Computed values

compound & space group & method & shear modulus of elasticity [GPa] & modulus of elasticity [GPa] & expt. \\
\hline
orthorhombic MnP & Pnma & DFT-PBEsol & 143 & 350 & - \\
Cu3Be2O5 & P42/mmc & r2SCAN+U & 52 & 144 & - \\
FeGa2Al6 & P-62m & DFT-r2SCAN & 48 & 123 & - \\
orthorhombic Zn$_3$Pr & Pnma & DFT-r2SCAN & 30 & 78 & - \\
tetragonal Cr$_2$Sr$_3$O$_6$ & I4/mmm & r2SCAN+U & 70 & 177 & - \\
tetragonal VMgO$_2$ & I4$_1$/amd & r2SCAN+U & 118 & 290 & - \\
Ba2Zn5Mn2As2Te4Se2 & P-4m2 & r2SCAN+rVV10 & 25 & 64 & - \\
orthorhombic ZrPbS$_3$ & Pnma & DFT-r2SCAN & 19 & 48 & - \\
cubic Al$_3$Cu$_8$Ti$_4$Hf & Pm$\bar{3}$m & DFT-PBEsol & 55 & 146 & - \\
Cu3ZnTe4 & I-42m & r2SCAN+rVV10 & 9 & 26 & - \\
cubic Cu$_7$Ni & Fm$\bar{3}$m & DFT-r2SCAN & 63 & 168 & - \\
La2Th2Pu & Immm & r2SCAN+rVV10 & 24.1 & 58 & - \\
trigonal Nb$_3$FeCo$_2$Te$_6$ & P31m & r2SCAN+rVV10 & 22 & 58 & - \\
monoclinic Cr$_2$MnNa$_2$Se$_6$ & C2/m & DFT-r2SCAN & 25 & 63 & - \\
orthorhombic PbNiO$_4$B & Pnma & r2SCAN+U & 38 & 98 & - \\
TaNS & Pmmn & DFT-r2SCAN & 32 & 79 & - \\
orthorhombic CrTiB$_3$ & Cmcm & DFT-r2SCAN & 227 & 497 & - \\
orthorhombic Ta$_2$BaSe$_4$ & Pmm2 & r2SCAN+rVV10 & 35 & 89 & - \\
orthorhombic Fe$_2$NiO$_4$ & Imma & r2SCAN+U & 74 & 196 & Fe2NiO4 (Fd-3m): shear modulus = 73.4 GPa (polycrystal, 298 K), Young's modulus = 180 GPa \\
cubic NbK$_4$B$_3$N$_6$ & Im$\bar{3}$m & DFT-r2SCAN & 61 & 154 & - \\
tetragonal GaMn$_2$YGe & I4mm & DFT-r2SCAN & 53 & 132 & - \\
Cu2CoSn & Fm-3m & DFT-r2SCAN & 28 & 78 & - \\
monoclinic Al$_9$Mn$_2$ & P2$_1$/c & DFT-r2SCAN & 46 & 114 & - \\
rhombohedral BiRaO$_3$ & R3 & DFT-r2SCAN & 17 & 49 & - \\